an O dangling bond (backed by one Si) with added H near the interface of amorphous SiO2 on monolayer MoS2, 0.5 Å into the amorphous SiO2 from interface 1
functional: HSE06+D3(BJ)
remark: one site in one model; a lower structure may be missing; this method missed its lab check
binding energy (positive if bound) relative to interstitial H 5.1 Å into the amorphous SiO2 (Fermi level at mid-gap of monolayer MoS2): 3.48 eV
binding energy (positive if bound) relative to interstitial H 5.1 Å into the amorphous SiO2 (Fermi level at the CBM of monolayer MoS2): 3.02 eV